DFT results

We ran PBEsol on tetragonal NaTiSe2 (space group I-4m2) and found that its elastic constant C12 is 20.05 GPa, its elastic constant C13 is 23.07 GPa, its elastic constant C33 is 66.93 GPa, its elastic constant C44 is 2.38 GPa, its largest single-site spin moment (m_max) is 0.766 μB and its Poisson's ratio (Voigt–Reuss–Hill average) is 0.403. We ran PBEsol on CoAuNi (space group I4mm) and found that its elastic constant C12 is 127.2 GPa, its elastic constant C13 is 169.9 GPa, its elastic constant C33 is 231.3 GPa, its elastic constant C44 is 100.0 GPa, its largest single-site spin moment (m_max) is 1.795 μB and its Poisson's ratio (Voigt–Reuss–Hill average) is 0.335. We ran PBEsol on CrFeCoGe (space group F-43m) (remark: doubtful) and found that its elastic constant C12 is 171.2 GPa, its elastic constant C44 is 120.7 GPa, its largest single-site spin moment (m_max) is 2.328 μB, its Poisson's ratio (Voigt–Reuss–Hill average) is 0.316, its longitudinal wave speed cL in a polycrystal is 6.081 km s⁻¹ and its polycrystalline shear wave velocity is 3.156 km s⁻¹.